Calculated properties

V3SBr4Cl3 (Cm)
functional: r²SCAN+U+rVV10 shifted to the HSE06 gap
refractive index n for 589 nm light polarised at 31° to the c axis: 2.15
index of refraction at 32° to the a-axis for a wavelength of 589 nm: 2.34
refractive index along the b axis at 589 nm: 2.58

SrLaCuSe3 (Pnma)
functional: r²SCAN+rVV10 shifted to the HSE06 gap
real part of the refractive index for E ∥ a at 589 nm: 2.85
refractive index along the b axis at 589 nm: 2.83
refractive index for 589 nm light polarised parallel to the c-axis: 2.82

demicheleite-(Br) (BiSBr)
functional: r²SCAN shifted to the HSE06 gap+SOC
real part of the refractive index for E ∥ a at 589 nm: 3.11
refractive index along the b axis at 589 nm: 3.63
refractive index for 589 nm light polarised parallel to the c-axis: 3.41

SmB6O8[B(OH)3](OH)5 (P-1)
functional: r²SCAN+rVV10 shifted to the HSE06 gap
refractive index for 589 nm light polarised at an angle of 32° to the b-axis: 1.55
refractive index n for 589 nm light polarised at 24° to the c axis: 1.59
index of refraction at 38° to the a-axis for a wavelength of 589 nm: 1.60

InAsS3 (Cmc21)
functional: r²SCAN+rVV10 shifted to the HSE06 gap
real part of the refractive index for E ∥ a at 589 nm: 4.00
refractive index along the b axis at 589 nm: 3.68
refractive index for 589 nm light polarised parallel to the c-axis: 3.64

LaTbNBr3 (C2/m)
functional: r²SCAN+rVV10 shifted to the HSE06 gap
index of refraction at 18° to the a-axis for a wavelength of 589 nm: 2.11
refractive index along the b axis at 589 nm: 2.13
refractive index n for 589 nm light polarised at 47° to the c axis: 2.18

SrBiCuS3 (Pnma)
functional: r²SCAN shifted to the HSE06 gap+SOC
real part of the refractive index for E ∥ a at 589 nm: 3.58
refractive index along the b axis at 589 nm: 3.31
refractive index for 589 nm light polarised parallel to the c-axis: 3.67

Fr3AuS2 (R-3c)
functional: r²SCAN+rVV10 shifted to the HSE06 gap
ordinary refractive index at 589 nm: 2.01
refractive index for 589 nm light polarised parallel to the c-axis: 2.27